Computed values

We ran r²SCAN+D3(BJ) on ordered WS1.2Se0.8 (Cm, no. 8) (-2.4% biaxial strain in the (001) plane) and found that its maximum distance from W to its first-shell neighbors is 2.544 Å and its perpendicular strain ε⊥ along the (001) normal is 1.809 %.

When Ge1 Mo1 Si7 W3 (Imm2, no. 44) (-1.2% biaxial strain in the (001) plane) is calculated with PBEsol, the maximum distance from W to its first-shell neighbors is 2.689 Å and the perpendicular strain ε⊥ along the (001) normal is 0.476 %.